Calculated properties

DFT-r2SCAN run on Bi2PdHfO6 (P21/c, No. 14) finished: ΔE_f = -1.86 eV per atom
DFT-r2SCAN run on Ti3GaO (Cmcm) finished: ΔE_f = -1.46 eV per atom
r2SCAN+rVV10 run on Y2CoSe2F4 (P2/m) finished: ΔE_f = -3.09 eV per atom
r2SCAN+rVV10 run on Ag3Ga2P3 (P3, No. 143) finished: ΔE_f = -0.19 eV per atom
r2SCAN+rVV10 run on Mg9N2Te6 (P-4m2) finished: ΔE_f = -0.93 eV per atom
DFT-r2SCAN run on Ti2Nb3C (P-1) finished: ΔE_f = -0.35 eV per atom
DFT-r2SCAN run on Hf3V7MnAl (P3m1, No. 156) finished: ΔE_f = -0.02 eV per atom
r2SCAN+U run on inverse spinel NiGa2O4 (Imma, No. 74) finished: ΔE_f = -1.95 eV per atom
DFT-r2SCAN run on Ga5Ge2Bi (R-3m) finished: ΔE_f = 0.04 eV per atom
DFT-r2SCAN run on RbNiO2 (I-42d, No. 122) finished: ΔE_f = -1.25 eV per atom
r2SCAN+rVV10 run on ScTeI7 (P63/mmc) finished: ΔE_f = -0.53 eV per atom
DFT-r2SCAN run on Y3N (P3m1, No. 156) finished: ΔE_f = -0.95 eV per atom
r2SCAN+rVV10 run on CuSeS3 (P21, No. 4) finished: ΔE_f = -0.10 eV per atom
DFT-r2SCAN run on Sr7Al2Cr2Ti4Si2O17 (I4/mmm, No. 139) finished: ΔE_f = -2.89 eV per atom
DFT-r2SCAN run on Ag2Cu2FeGa3Se8 (P-4m2, No. 115) finished: ΔE_f = -0.48 eV per atom
DFT-r2SCAN run on CrRhSn2 (P21, No. 4) finished: ΔE_f = -0.11 eV per atom
DFT-r2SCAN run on ScIn3O6 (P-1, No. 2) finished: ΔE_f = -2.30 eV per atom
r2SCAN+rVV10 run on Zn2Nb2Te5 (Fdd2, No. 43) finished: ΔE_f = -0.47 eV per atom
DFT-r2SCAN run on Mn2CoB (C2/m, No. 12) finished: ΔE_f = -0.17 eV per atom
DFT-PBEsol run on Ba3Nb2Mo2O12 (Ama2, No. 40) finished: ΔE_f = -2.71 eV per atom
r2SCAN+rVV10 run on Re3HSe4 (Cmcm, No. 63) finished: ΔE_f = -0.39 eV per atom
DFT-r2SCAN run on Nb4B (Pmmm) finished: ΔE_f = -0.29 eV per atom
r2SCAN+U run on Fe6In7GaO21 (Pm) finished: ΔE_f = -1.84 eV per atom
r2SCAN+rVV10 run on PtRh2Se5 (P-1, No. 2) finished: ΔE_f = -0.47 eV per atom